Calculations on [In(H2PO4)(H2O)5]²⁺(aq) (octahedral, singlet, ligand bound by 1 phosphoryl O, protonated at phosphoryl O ×2; ligand, in any protonation state: phosphate) with B3LYP-D4/C-PCM with no outer waters yield a bond length from In to the ligand's phosphoryl O of 2.123 Å, a shortest In–O(water) distance of 2.202 Å and a maximum In–O(water) bond length of 2.230 Å.

Calculations on the decomposition of surface-bound CH2OH to surface-bound HCHO and hydrogen adatom on Pt(111) with RPBE//rev-vdW-DF2 (remark: not checked against measurements) yield a reaction energy at infinite separation of the adsorbed species of 0.69 eV.

Calculations on Mo dopant at the coincident-lattice interphase boundary between Ru(0001) and body-centred cubic Ta(110) (0.76 nm² of interface per solute atom, supercell with 6:5 surface cells, rotation angle 19.5°, in-plane strains in Ta of 0.2% and -1.8%) with DFT (r2SCAN) (remark: not checked against measurements; an idealized interface, with no sites tried inside the Ta) yield a min E_seg vs. substitutional solute in bulk Ru (E_seg < 0: segregation favored) of -0.10 eV.

With DFT (r2SCAN), we obtain for an In atom (with a share of the trapped electrons; neighbours O at 2.19, 2.30, 2.37 and 2.56 Å; nearest metal Zn at 2.87 Å; 2.26 Å from the defect) at an O vacancy holding one H (charge -1; as H on metal; the missing O was bonded to 2 In and 2 Zn; nearest metals Zn at 1.6 Å, Zn at 2.2 Å, In at 2.3 Å, In at 2.6 Å and Zn at 3.1 Å) in InGaZnO4 with an amorphous structure (remark: not checked against measurements; a learned potential made the glass; it may ionize in a larger cell; metals trap two of the electrons, and in HSE06 such forms are almost never as stable as charge +1; includes a lasting rearrangement of the glass; without the cell's charged background, about 0.2 eV higher per unit of positive charge; with the core hole its sign may differ) an initial-state indium 1s core-electron binding energy minus its mean value in the film without defects of 0.18 eV and an In 1s binding energy shift in the initial-state approximation, relative to the same atom without the defect of -0.27 eV.

Calculations on the elementary step CH3NH2* + * → CH2NH2* + H* on C54-TiSi2(111) with Si termination with optB88-vdW//rev-vdW-DF2 (remark: the same calculation in rev-vdW-DF2 missed its lab check; the barrier may be too low, as DFT didn't follow the whole path) yield a forward barrier E_a,fwd, referenced to the adsorbed reactant of 1.43 eV and an energy of the activated complex relative to the reactant in the gas phase of 0.56 eV.

Calculations on O_i in trinickel silicide (Ni3Si) in Pm-3m (H2O and H2 partial pressures of 1 bar each, compound formation neglected) with RPBE on rescaled r2SCAN geometries (remark: not checked against measurements) yield a log₁₀ solubility of O (O/host atomic ratio) at 100 °C of -49.1, a log₁₀ solubility of O (O/host atomic ratio) at 400 °C of -28.2 and a log₁₀ solubility of O (O/host atomic ratio) at 800 °C of -18.3.

With transition-state theory on rev-vdW-DF2//r2SCAN+rVV10, we obtain for CF3C2H4SH adsorbed on amorphous Al2O3 with 7.2 OH/nm² (1.11 nm² supercell, gas pressure 10 Pa) (remark: not checked against measurements; one patch of a glass that a learned potential made; the slab has a lower form) a log10 θ_eq of the intact molecule at 250 °C, neglecting reactions of -6.7.

Calculations on the decomposition of surface-bound CFO to surface-bound CF and oxygen adatom on W(110) with r2SCAN+rVV10//rev-vdW-DF2 (remark: the same calculation in rev-vdW-DF2 missed its lab check) yield a forward barrier E_a,fwd, referenced to the adsorbed reactant of 0.25 eV.

Calculations on lanthanum- and silicon-doped Pca2_1 ZrO2 with the two dopants on 12.5% and 6.25% of the cation sites respectively and 3.12% of the O sites vacant for charge compensation (fully relaxed, single Zr26La4Si2O62 SQS) with r2SCAN+rVV10 (remark: not checked against measurements; the polar phase is strongly distorted) yield a unit-cell edge length a of 5.364 Å, a b of 5.123 Å and a lattice parameter c of 5.157 Å.

With scalar-relativistic Hartree-Fock, we obtain for an isolated neutral Hf–Ir atom pair (state: lowest found, energy reference: free atoms) (remark: not checked against measurements) a pair interaction energy at an interatomic distance of 1 Å of 274.3 eV.

Calculations on a surface Ru atom (bonded to O and 9 Ru, and to F of the adsorbate; 1.1 Å below the adsorbate-free surface's top heavy atom) beside reacted SF6 (split into F3S (with no bond to the surface) and 3 × F (on Ru)) on Ru(0001) surface with a 1/4 ML p(2×2) oxygen adlayer in hcp hollow sites (surface coverage 0.99 nm⁻²) with r2SCAN+rVV10 (remark: other products may be lower) yield a length of the Ru–O bond of 2.00 Å, a d_min(Ru–Ru) of 2.57 Å, a maximum Ru–Ru bond length of 2.80 Å and a bond length between surface Ru and adsorbate F of 2.21 Å.

With optB88-vdW//rev-vdW-DF2, we obtain for the reaction AlH2I* → AlH2* + I* on Al-terminated γ-TiAl(110) (remark: the same calculation in rev-vdW-DF2 missed its lab check) an energy of the activated complex relative to the reactant in the gas phase of -1.82 eV.

With RPBE on rescaled r2SCAN geometries, we obtain for a freestanding 1.06-nm-thick (100)-oriented thin film of titanium(III) nitride (TiN) in Fm-3m (5 monolayers, 300 K, transport along [001]) (remark: not checked against measurements) a ballistic conductance per unit width of 16.1 G₀/nm, a ballistic conductance normalised to cross-sectional area of 1.16 ×10¹⁵ S/m², a ratio of ballistic conductance per cross-sectional area to that of the bulk of 1.06 and a σ/σ_bulk (same constant τ) of 0.968.

With DFT-PBEsol, we obtain for ZrO2 (polar orthorhombic, No. 29) doped with Sr and Mo on 3.12% and 3.12% of the cation sites respectively (mechanically free, single Zr30SrMoO64 SQS, monodomain, long axis as 1, polarization as 3, sign of P taken from the fluorite reference) (remark: not checked against measurements) an e33 piezoelectric coefficient of -1.81 C m⁻², an e31 piezoelectric coefficient of -2.34 C m⁻², an e32 piezoelectric coefficient of -2.01 C m⁻², an e15 piezoelectric coefficient of -0.31 C m⁻² and an e24 piezoelectric coefficient of 0.85 C m⁻².

Calculations on an O vacancy near the interface of amorphous Al2O3 on amorphous In3GaZn2O8 (1.3 Å into the amorphous In3GaZn2O8 from interface 1, total charge +1, reaction: H in the O vacancy → the vacancy + H on a nearby anion) with r2SCAN + transition-state theory with a kT/h prefactor (remark: one path at one site in one model; not checked against measurements) yield a log10 of the ZPE-corrected forward rate constant in s⁻¹ at 125 °C of -4.8, a log10 of the ZPE-corrected forward rate constant in s⁻¹ at 400 °C of 2.7, a log10 of the ZPE-corrected reverse rate constant in s⁻¹ at 125 °C of 2.7 and a log10 of the ZPE-corrected reverse rate constant in s⁻¹ at 400 °C of 7.1.

Calculations on ferroelectric orthorhombic (Pca2_1) Hf0.5Zr0.5O2(001) sandwiched between short-circuited Si-terminated WSi2(001) electrodes (8 cation planes thick, ordered alloy, tetragonal WSi2 strained to fit the film, abrupt single-domain model, polarization counted from cubic fluorite, planes counted from the interface that the polarization points away from) with r2SCAN+rVV10 (remark: not checked against measurements) yield a mean cation Bader charge q_Bader in cation plane 1 of 2.55 e, a mean cation Bader charge q_Bader in cation plane 2 of 2.67 e, a mean cation Bader charge q_Bader in cation plane 3 of 2.67 e, a mean cation Bader charge q_Bader in cation plane 4 of 2.67 e, a mean cation Bader charge q_Bader in cation plane 5 of 2.67 e and a mean cation Bader charge q_Bader in cation plane 6 of 2.67 e.